D023-ZrGa3 [I4/mmm] by r2SCAN => intraband plasma frequency 4.91 eV, rms band velocity at the Fermi level 8.58 ×10⁵ m/s, product of resistivity and mean free path 18.8 ×10⁻¹⁶ Ω m², smallest intraband plasma frequency 3.68 eV, maximum plasma energy ħω_p 5.43 eV, product of resistivity and electron mean free path along the most favourable axis 15.6 ×10⁻¹⁶ Ω m²
CsCrVI6 [P312] by r2SCAN+U+rVV10 => basal-plane hole effective mass 20 m₀, hole eff. mass (c direction) 20 m₀
CoGaGe [P4/nmm] by r2SCAN => total magnetic moment per atom 0.00 μB/atom
Rb2BaU2O7 [I4/mmm] by r2SCAN+U => CBM effective mass 4.30 m₀
GaNbS2 [P-6m2] by r2SCAN => Nb–S nearest-neighbor distance 2.46 Å, Ga–S nearest-neighbor distance 2.62 Å
Rb2NbCl6 [Fm-3m] by r2SCAN+rVV10 => 4p-projected electron count per Rb site in the occupied bands 6.0, Rb 4p-band center vs. VBM (occupied states) -10.94 eV, 4d-projected electron count per Nb site in the occupied bands 3.5, 3p-projected electron count per Cl site in the occupied bands 5.5, Cl 3p-band center vs. VBM (occupied states) -3.88 eV
MoGa2 [Cmcm] by r2SCAN => calculated band gap Eg 0.00 eV
Rb2Zn3GeP4 [C222] by r2SCAN => formation energy per atom -0.41 eV/atom